Calculated properties

| Compound | Space group | Case | Method | Density of states within about 0.4 eV of the Fermi level [states/eV per atom] |
|---|---|---|---|---|
| Mg5Ag5Zn2 | C2/m | - | DFT-PBEsol | 0.303 |
| intermetallic Sr$_2$Rh$_4$Ga$_3$Sn | P$\bar{4}$m2 | neutral Sn antisite on the Ga site ($\mathrm{Sn_{Ga}}$) (5-fold site), calculated in a cell of 30 atoms | BLYP | 0.458 |
| LaZn3In | C2/m | - | vdW-DF2 | 0.487 |
| Ba3Ga5 | P63/mmc | neutral Ga vacancy (4-fold site), 32-atom cell | DFT-HSE06 | 0.357 |